Compound  Space group  Functional  Remark  Result
RhAsSe  P2$_1$3, #198  r2SCAN meta-GGA  -  Poisson's ratio ν$_H$ in the Hill approximation 0.235; v$_L$ (polycrystal) 5.759 km s⁻¹; isotropic aggregate V$_S$ 3.389 km s⁻¹; Debye temperature from elastic constants 428.9 K
Ba$_2$RhTaO$_6$  Fm$\bar{3}$m, #225  DFT-LDA  -  Poisson's ratio ν$_H$ in the Hill approximation 0.274; v$_L$ (polycrystal) 6.366 km s⁻¹; isotropic aggregate V$_S$ 3.554 km s⁻¹; Debye temperature from elastic constants 504.2 K
WMn$_2$  Fd$\bar{3}$m, #227  GGA-PBEsol  -  Poisson's ratio ν$_H$ in the Hill approximation 0.318; v$_L$ (polycrystal) 6.137 km s⁻¹; isotropic aggregate V$_S$ 3.173 km s⁻¹; Debye temperature from elastic constants 461.7 K
NaPbIrH$_6$  F$\bar{4}$3m, #216  vdW-DF-cx  -  Poisson's ratio ν$_H$ in the Hill approximation 0.320; v$_L$ (polycrystal) 3.066 km s⁻¹; isotropic aggregate V$_S$ 1.579 km s⁻¹; Debye temperature from elastic constants 234.0 K
filled β-cristobalite-type CsTaN2  Fd-3m  DFT-LDA  -  Poisson's ratio ν$_H$ in the Hill approximation 0.373; v$_L$ (polycrystal) 4.875 km s⁻¹; isotropic aggregate V$_S$ 2.193 km s⁻¹; Debye temperature from elastic constants 265.1 K
In$_3$BN$_4$  P$\bar{4}$3m, #215  GGA-PBEsol  -  Poisson's ratio ν$_H$ in the Hill approximation 0.300; v$_L$ (polycrystal) 6.369 km s⁻¹; isotropic aggregate V$_S$ 3.404 km s⁻¹; Debye temperature from elastic constants 489.2 K
RbKO  F-43m  DFT-LDA  -  Poisson's ratio ν$_H$ in the Hill approximation 0.345; v$_L$ (polycrystal) 3.813 km s⁻¹; isotropic aggregate V$_S$ 1.854 km s⁻¹; Debye temperature from elastic constants 223.4 K
SrThCl$_6$  R$\bar{3}$, #148  GGA-PBEsol  doubtful: two programs disagree under PBEsol  Poisson's ratio ν$_H$ in the Hill approximation 0.223